| formula | space group | system | theory | remark | result |
|---|---|---|---|---|---|
| NiZnAs | F-43m | In substituting for Zn, 1 in 8 | DFT-PBEsol | - | density of states N(E) averaged over approximately EF ± 0.4 eV 0.385 states/eV per atom |
| IrSn4 | C2/m | neutral Ir vacancy, 30-atom cell, Ir-rich | vdW-DF2 | doubtful: it includes the strain energy of another functional's geometry | formation energy 0.8 eV |